DFT results

LaY2Co2B2O3 (space group No. 139), +0.5% biaxial strain in the (001) plane; PET-OMat-S (machine-learned potential); energy relative to the unstrained cell 0.536 meV/atom; mean in-plane stress, positive in tension 1.364 GPa
SiO2 (space group I41/amd), +1% uniaxial strain along [100]; BKS (force field); energy relative to the unstrained cell 0.803 meV/atom; uniaxial stress, positive in tension 1.253 GPa